{"formula": "Hf5CN4", "sg": "R-3m, No. 166", "case": "B interstitial defect", "xc": "r2SCAN", "net cell magnetic moment change ΔM for one added B atom [Bohr magnetons]": 0.00}
{"formula": "LiTaO2", "sg": "P6_3/mmc, No. 194", "case": "B interstitial defect", "xc": "r2SCAN", "net cell magnetic moment change ΔM for one added B atom [Bohr magnetons]": 1}
{"formula": "Ca2GdO3", "sg": "P-3m1, No. 164", "case": "B interstitial defect", "xc": "r2SCAN", "net cell magnetic moment change ΔM for one added B atom [Bohr magnetons]": 0.25}
{"formula": "ScHf5N6", "sg": "C2/m", "case": "interstitial B", "xc": "r2SCAN", "net cell magnetic moment change ΔM for one added B atom [Bohr magnetons]": 0.00}